Calculated properties

monoclinic HfO2(001) between Ti3AlC(001) electrodes, Cl on C's site (0.8 Å into the electrode from the electrode's outer plane; nearest its centre are Cl at 0.0 Å, Ti at 2.3 Å and Ti at 2.3 Å) in a stack by PBEsol on r2SCAN geometries (remark: atoms' shifts narrowly missed their lab check; one small model of the interface; includes a wider rearrangement of the stack; the stack's own moments are left out) => initial-state Hf 4f binding-energy shift caused by the defect (one atom 4.0 Å from the defect's centre) 0.04 eV, initial-state Ti 2p binding-energy shift caused by the defect (one atom 4.1 Å from the defect's centre) 0.11 eV